1. Fm-3m NiO(100) covered by Fm-3m YSe(100): r²SCAN+rVV10 (remark: this method failed a lab check: work of separation) ideal work of separation (W_sep) 1.73 J/m^2
2. film of crystalline Zr3WN4 on amorphous ZrO2, with 7 interfacial O atoms per nm²: r²SCAN with HSE06 band edges (remark: a learned potential made the glass; doubtful) E_F − E_v at the interface 3.628 eV
3. C2/m SrBi2O4(100) covered by Fm-3m ThN(100): r²SCAN+rVV10 shortest nearest-neighbour distance across the interface 2.22 angstrom, dipole potential step across the interface 0.60 eV
4. Ta(110) in contact with Ta-terminated Ta2N(10−11) (ε-Fe2N structure): r²SCAN+rVV10 separation work 4.63 J/m^2, adhesion energy W_ad (capped at twice the metal's surface energy) 4.63 J/m^2, equilibrium contact angle 52 deg, interfacial spacing d 1.77 angstrom